Computed values

With r2SCAN+rVV10, we obtain for Ti-substituted Pca2₁ Hf0.5Zr0.5O2, 18.8% of cation sites (σ = 0, Hf13Zr13Ti6O64 SQS (one configuration), monodomain, direction 1 = longest axis, direction 3 = +P defined from the fluorite structure) (remark: not checked against measurements) an elastic modulus C11 of 220 GPa, an elastic modulus C22 of 358 GPa, an elastic modulus C33 of 347 GPa, an elastic modulus C23 of 94 GPa, an elastic modulus C13 of 28 GPa and an elastic modulus C12 of 65 GPa.